First-principles data

With DFT (r2SCAN), we obtain for La3Zn3Ga2 in Cmcm a Ga 4s PDOS per atom integrated over occupied states of 1.3, a barycentre of the filled part of the Ga 4s band referenced to the Fermi energy of -6.17 eV, a Ga 4p PDOS per atom integrated over occupied states of 2.7 and a barycentre of the filled part of the Ga 4p band referenced to the Fermi energy of -1.84 eV.
Calculations on Sr3Co2CmO8 in Cm with r2SCAN+U yield an O 2p PDOS per atom integrated over occupied states of 5.1 and a barycentre of the filled part of the O 2p band referenced to the Fermi energy of -2.58 eV.